Calculated properties

TaLuS4 [P2/m, No. 10], lattice fixed to that of ScTaS4
functional: BEEF-vdW
remark: doubtful: the gap is so narrow that the bands may be crossed or inverted
calculated lowest direct band-gap energy E_dir: 0.165 eV

Sn4AgNi2 [R-3m, No. 166]
functional: WC
density of states within about 0.2 eV of the Fermi energy: 0.378 states/eV per atom

Cu4Pt5Ir [P4/mmm, No. 123]
functional: DFT (PBEsol)
lowest Γ-point phonon frequency excluding acoustic modes (imaginary reported as negative): 40.37 cm⁻¹

Hf6ScGaN [P3m1]
functional: DFT (PBEsol)
ΔEf: -0.5 eV atom⁻¹

MnCa2Se3 [Cmcm, No. 63], opposite spins on successive (001) layers
functional: BLYP
net magnetization: 0.0 μB per atom

Bi6S2Te7 [C2/m, No. 12], (100) plane strained biaxially by -4.5%
functional: PET-MAD-S 1.6+D3(BJ) (machine-learned potential)
cell volume per atom: 33 Å³ per atom

Au2Pb5 [R-3m]
functional: DFT (r2SCAN)
a-axis length: 4.753 Å
cell length c: 31.36 Å
ρ: 11.61 g/cm3
average distance from each atom to its closest neighbor: 2.987 Å
smallest first-neighbour distance of lead: 2.931 Å
longest center-to-vertex distance in the Pb coordination polyhedron: 3.588 Å

Mn2Zr [Fd-3m, No. 227]
functional: DFT (r2SCAN)
remark: doubtful
density of states within about 0.2 eV of the Fermi energy: 1.280 states/eV per atom
electron spin polarization in an energy window around EF: -7.99 %